Calculated properties

pristine Co(0001) against a methylated amorphous SiO$_2$ model of SiOCH bearing 2.8 Si-CH$_3$ and 1.4 OH groups per nm², initial uptake of bis(ethylcyclopentadienyl)ruthenium after the inhibitor 3-hexyne (100 Pa; a layer with a one-molecule gap in each cell wherever it stays), gas-phase precursor at a pressure of 10 Pa by transition-state theory on rev-vdW-DF2//r2SCAN+rVV10 (no better than guessing on published processes) (remark: this method missed its lab check on sticking probabilities; first steps on ideal surfaces, not a film's selectivity; one patch of a glass that a learned potential made; the slab may have a lower form; this approach missed its lab check on selectivity; uptake on Co(0001) is rough; uptake on SiOCH may be too high) => log10(R_Co(0001)/R_SiOCH) for uptake at 250 °C 10.4, log10(R_Co(0001)/R_SiOCH) for uptake at 350 °C 8.0